{"compound": "monoclinic Pb2BaO2Te", "space_group": "P21/m", "method": "r²SCAN+rVV10", "E_f [eV atom⁻¹]": -1.62}
{"compound": "orthorhombic CrHfSi", "space_group": "Pnma", "system": "(111) face", "method": "DFT-r2SCAN", "surface energy [J/m2]": 2.29}
{"compound": "monoclinic CuHo5S4", "space_group": "C2/m", "method": "DFT-r2SCAN", "E_f [eV atom⁻¹]": -1.87}
{"compound": "Sc4Tc6Si8P", "space_group": "P1", "system": "no spin", "method": "DFT-r2SCAN", "E_f [eV atom⁻¹]": -0.69}
{"compound": "germanium-II", "method": "r²SCAN+rVV10", "theoretical density [g/cm3]": 6.54, "cohesive energy [eV atom⁻¹]": 3.74, "DOS(EF) [per eV per atom]": 0.35, "expt.": "Ge (Fd-3m): cohesive energy 3.85 eV per atom (experimental); Ge (diamond cubic, Fd-3m): density 5.36 g/cm³"}
{"compound": "tetragonal PZT 75/25 (Pb4Zr3TiO12)", "space_group": "I4mm", "system": "Ti vacancy", "method": "the study of a defect (r²SCAN, against HSE06's band edges)", "mid-gap defect formation energy in the most favourable chemical-potential limit [eV]": 1.41}
{"compound": "tetragonal Mg4Sb2Te", "space_group": "I-42d", "method": "r²SCAN+rVV10", "remark": "no self-trapped carrier was found", "hole self-trapping energy [eV]": 0.00}
{"compound": "cubic BiSr3N", "space_group": "Pm-3m", "method": "DFT-r2SCAN", "E_f [eV atom⁻¹]": -1.07}
{"compound": "monoclinic V3GaO9", "space_group": "P21/m", "method": "a search for surface states (r²SCAN)", "remark": "a learned potential puts a cut that couldn't be used 0.18 J/m² lower; the crystal distorts in a learned potential", "calculated energy depth to which empty surface states extend into the bandgap [eV]": 0.00, "calculated in-gap extent of occupied surface states above the bulk VBM [eV]": 0.07, "calculated combined extension of occupied and unoccupied surface states into the gap [eV]": 0.07}
{"compound": "tetragonal BeAg2GeS4", "space_group": "I-4", "method": "r²SCAN+rVV10", "theoretical density [g/cm3]": 4.53, "energy relative to competing phases [meV/atom]": -2, "cohesive energy [eV atom⁻¹]": 3.86}
{"compound": "rhombohedral AlCdSbTe", "space_group": "R3m", "method": "r²SCAN+rVV10, harmonic", "min ω_opt(Γ) (r2SCAN, < 0 if imaginary) [cm^-1]": 37, "r2SCAN frequency of the highest-lying Γ phonon before the LO-TO correction [cm^-1]": 305, "min. cell-doubling phonon freq. (r2SCAN, imaginary as negative) [cm^-1]": 27, "r²SCAN minimum phonon frequency (negative if imaginary, otherwise set to 0) [cm^-1]": 0, "maximum phonon wavenumber at the r2SCAN level [cm^-1]": 322, "average phonon frequency (r2SCAN) [cm^-1]": 149}
{"compound": "thenardite (sodium sulfate)", "system": "treated as non-magnetic", "method": "r²SCAN+U", "theoretical density [g/cm3]": 2.70, "expt.": "Na2SO4 (thenardite, Fddd): density 2.7 g/cm³ (specific gravity)"}
{"compound": "cubic Ne63Tl", "space_group": "Fm-3m", "method": "DFT-HSE06", "calculated Eg [eV]": 0.00}
{"compound": "α-Zr5Si4", "method": "DFT-r2SCAN", "average vacancy-set energy [eV]": 2.31}
{"compound": "trigonal Ti5PtBa6O18", "space_group": "P3m1", "system": "neutral O vacancy", "method": "DFT-r2SCAN", "ΔM_tot per vacancy [Bohr magnetons]": 0.00}
{"compound": "half-Heusler yttrium palladium bismuthide", "system": "(310) face", "method": "r²SCAN+rVV10", "surface energy [J/m2]": 1.35}
{"compound": "alpha-NaMnO2", "space_group": "C2/m", "method": "r²SCAN+U", "E_f [eV atom⁻¹]": -2.05}
{"compound": "orthorhombic BiNdLi", "space_group": "Pnma", "system": "(101) face", "method": "r²SCAN+rVV10", "surface energy [J/m2]": 0.86}
{"compound": "monoclinic VS3", "space_group": "P21/m", "system": "double counting: following, kelvin: 600", "method": "r²SCAN+DMFT at 600 K", "smaller of the magnetic-ion shares of the valence and conduction band edge states in DMFT, taken as 0 when no gap exists or a wide band sets it [%]": 0.00}
{"compound": "triclinic Ga7MnNd8O24", "space_group": "P-1", "method": "r²SCAN+U", "E_f [eV atom⁻¹]": -3.00}
{"compound": "trigonal Ta2HfC3", "space_group": "P-3m1", "method": "DFT-r2SCAN", "weighted surface energy γ̄ (Wulff shape) [J/m2]": 1.79, "Wulff area ratio A_{hkl}/A_total for the dominant form [%]": 100, "flatness of the equilibrium crystal habit": 1, "elongation ratio of the Wulff shape": 1, "equilibrium crystal shape (ECS) sphericity Ψ": 0.81, "energy of formation for a particle 5 nanometres in size [eV atom⁻¹]": -0.661}
{"compound": "Zr4MoC5", "space_group": "R-3m", "method": "DFT-PBEsol", "theoretical density [g/cm3]": 7.13, "energy relative to competing phases [meV/atom]": 54, "DOS(EF) [per eV per atom]": 0.27}
{"compound": "rhombohedral Ni4MgO8", "space_group": "R-3m", "method": "r²SCAN+U", "theoretical density [g/cm3]": 4.76, "energy relative to competing phases [meV/atom]": 55}
{"compound": "hexagonal Ga2Mo2C", "space_group": "P63/mmc", "system": "(0001) face", "method": "DFT-r2SCAN", "surface energy [J/m2]": 1.85}
{"compound": "RuIr2Si2", "space_group": "P-3m1", "system": "(10-13) surface", "method": "DFT-r2SCAN", "WF [eV]": 5.01}
{"compound": "trigonal La2NaSe3", "space_group": "P-3m1", "method": "r²SCAN+rVV10", "magnetic moment [μB per atom]": 0.00}
{"compound": "orthorhombic VTl3Se2S2", "space_group": "Fmm2", "method": "r²SCAN+rVV10", "theoretical density [g/cm3]": 6.65, "energy relative to competing phases [meV/atom]": -1, "cohesive energy [eV atom⁻¹]": 3.62}
{"compound": "tetragonal AlBa3O5", "space_group": "P4/mbm", "method": "r²SCAN0", "mean atomic volume [Å^3/atom]": 17.2}
{"compound": "Ag2MgGeO4", "space_group": "Pc", "system": "neutral O vacancy", "method": "DFT-HSE06", "ΔM_tot per vacancy [Bohr magnetons]": 0.00}
{"compound": "YFeAl4", "space_group": "Pmma", "method": "DFT-r2SCAN", "modulus of rigidity (G) [GPa]": 69, "Young's modulus (Y) [GPa]": 165}
{"compound": "orthorhombic Sn4AuRb3", "space_group": "Pmmn", "method": "DFT-r2SCAN", "E_f [eV atom⁻¹]": -0.39}
{"compound": "tetragonal GaCd2CuSe4", "space_group": "I-42m", "method": "an optimally tuned hybrid (PBE-based, with a spin-orbit correction)", "calculated difference between the minimum direct gap and the fundamental gap with the optimally tuned hybrid functional [eV]": 0.00}